Crystal & Symmetry & Theory & Result \\
\hline
Al$_2$Cu$_4$Ti$_3$ & P$\bar{3}$m1, no. 164 & SevenNet-l3i5 (machine-learned potential) & minimum optical phonon frequency ω$_{min}$ at the Γ point (imaginary modes negative) 85.23 cm-1 \\
GaPdRu$_2$Sc$_4$ & R$\bar{3}$m, no. 166 & PET-OMAD-S (machine-learned potential) & minimum optical phonon frequency ω$_{min}$ at the Γ point (imaginary modes negative) 87.61 cm-1 \\
MoV$_9$ & C2/m, no. 12 & PET-MAD-S 1.6 (machine-learned potential) & minimum optical phonon frequency ω$_{min}$ at the Γ point (imaginary modes negative) 147.8 cm-1 \\
RuSrGe$_3$ & I4mm, no. 107 & DFT (PBEsol) & minimum optical phonon frequency ω$_{min}$ at the Γ point (imaginary modes negative) 102.2 cm-1 \\
Ca3Pd2Au & P4/mmm & DFT (PBEsol) & minimum optical phonon frequency ω$_{min}$ at the Γ point (imaginary modes negative) 57.07 cm-1 \\
CoTa$_4$Si & I422, no. 97 & MACE-MPA-0 (machine-learned potential) & minimum optical phonon frequency ω$_{min}$ at the Γ point (imaginary modes negative) 80.85 cm-1 \\
AgYSSe & R$\bar{3}$m, no. 166 & DFT-LDA & minimum optical phonon frequency ω$_{min}$ at the Γ point (imaginary modes negative) 53.99 cm-1 \\
Zn$_3$Mg$_2$Se$_4$Te & R3m, no. 160 & SevenNet-l3i5 (machine-learned potential) & minimum optical phonon frequency ω$_{min}$ at the Γ point (imaginary modes negative) 29.64 cm-1 \\
Ni$_4$S & P$\bar{4}$2$_1$c, no. 114 & PET-OMat-S (machine-learned potential) & minimum optical phonon frequency ω$_{min}$ at the Γ point (imaginary modes negative) 87.78 cm-1 \\
HfP2O6F2 & P-3m1 & rVV10 & minimum optical phonon frequency ω$_{min}$ at the Γ point (imaginary modes negative) 20.21 cm-1 \\
In$_2$CaGe$_2$ & P$\bar{3}$m1, no. 164 & PET-OMat-S (machine-learned potential) & minimum optical phonon frequency ω$_{min}$ at the Γ point (imaginary modes negative) 50.22 cm-1 \\
FeIr2Pd & R-3m & SevenNet-l3i5 (machine-learned potential) & minimum optical phonon frequency ω$_{min}$ at the Γ point (imaginary modes negative) 48.98 cm-1 \\
Sc$_2$GeTe & R3m, no. 160 & PET-OMAD-S (machine-learned potential) & minimum optical phonon frequency ω$_{min}$ at the Γ point (imaginary modes negative) 117.9 cm-1 \\
Na4AgCl5 & R-3m & DFT (PBEsol) & minimum optical phonon frequency ω$_{min}$ at the Γ point (imaginary modes negative) 47.21 cm-1; one-third of the trace of the high-frequency dielectric tensor 2.942; orientationally averaged refractive index in the long-wavelength limit 1.715; refractive index difference n$_e$ − n$_o$ -0.049 \\
PtNb$_4$ & Fmmm, no. 69 & DFT (PBEsol) & minimum optical phonon frequency ω$_{min}$ at the Γ point (imaginary modes negative) 48.42 cm-1 \\
CoMgK$_2$H$_6$ & P$\bar{3}$m1, no. 164 & PET-OMat-S (machine-learned potential) & minimum optical phonon frequency ω$_{min}$ at the Γ point (imaginary modes negative) 91.39 cm-1 \\
YLaO$_2$ & R$\bar{3}$m, no. 166 & DFT (PBEsol) & minimum optical phonon frequency ω$_{min}$ at the Γ point (imaginary modes negative) 93.85 cm-1 \\
Al$_6$Cu$_2$CoRh & P3m1, no. 156 & PET-OMat-S (machine-learned potential) & minimum optical phonon frequency ω$_{min}$ at the Γ point (imaginary modes negative) 85.96 cm-1 \\
In$_4$AuPdSr$_2$ & Amm2, no. 38 & DFT (PBEsol) & minimum optical phonon frequency ω$_{min}$ at the Γ point (imaginary modes negative) 63.30 cm-1 \\
Si$_2$CSn & Fmm2, no. 42 & DFT (PBEsol) & minimum optical phonon frequency ω$_{min}$ at the Γ point (imaginary modes negative) 133.4 cm-1 \\
Mg$_2$Sr$_3$ & P4/mmm, no. 123 & DFT (PBEsol) & minimum optical phonon frequency ω$_{min}$ at the Γ point (imaginary modes negative) 36.56 cm-1 \\
Mg2Cd2ZnS5 & Cm & SevenNet-l3i5 (machine-learned potential) & minimum optical phonon frequency ω$_{min}$ at the Γ point (imaginary modes negative) 46.96 cm-1 \\
AgAu$_5$Pd$_6$ & P2/m, no. 10 & DFT (PBEsol) & minimum optical phonon frequency ω$_{min}$ at the Γ point (imaginary modes negative) 66.52 cm-1 \\
Pt$_2$B & Fddd, no. 70 & DFT (PBEsol) & minimum optical phonon frequency ω$_{min}$ at the Γ point (imaginary modes negative) 37.70 cm-1 \\
NbTiZr$_2$N$_4$ & P4mm, no. 99 & DFT (PBEsol) & minimum optical phonon frequency ω$_{min}$ at the Γ point (imaginary modes negative) 132.0 cm-1 \\
Ni$_3$Co$_3$Fe & R3m, no. 160 & MACE-MPA-0 (machine-learned potential) & minimum optical phonon frequency ω$_{min}$ at the Γ point (imaginary modes negative) 63.35 cm-1 \\
Al$_2$In$_3$N$_4$As & R3m, no. 160 & DFT (PBEsol) & minimum optical phonon frequency ω$_{min}$ at the Γ point (imaginary modes negative) 43.26 cm-1 \\
Na$_2$RbH$_3$ & Immm, no. 71 & MACE-MPA-0 (machine-learned potential) & minimum optical phonon frequency ω$_{min}$ at the Γ point (imaginary modes negative) 73.32 cm-1 \\
NiPt$_4$Fe$_4$ & I4/mmm, no. 139 & MACE-MPA-0 (machine-learned potential) & minimum optical phonon frequency ω$_{min}$ at the Γ point (imaginary modes negative) 73.58 cm-1 \\
Y2Cu6Al & P-3m1 & DFT (PBEsol) & minimum optical phonon frequency ω$_{min}$ at the Γ point (imaginary modes negative) 100.7 cm-1 \\
Ga$_2$In$_3$P$_2$As$_3$ & Cm, no. 8 & DFT (PBEsol) & minimum optical phonon frequency ω$_{min}$ at the Γ point (imaginary modes negative) 46.87 cm-1 \\
Zr8N2O & C2/m & DFT (PBEsol) & minimum optical phonon frequency ω$_{min}$ at the Γ point (imaginary modes negative) 30.80 cm-1 \\